Simulation summary

Task: estimate the GGA-PBEsol result for a (100)-oriented surface of anhydrite (CaSO₄) (3.5 Å thick film).
Answer: theoretical direct band gap 5.214 eV